[r2SCAN] quartz (silicon dioxide) [P3221], Ge_Si–B_Si, net charge -1 e: Bader charge of one O atom 4.3 Å from the defect center = -1.63 e, Bader charge of one Si atom 4.4 Å from the defect center = 3.25 e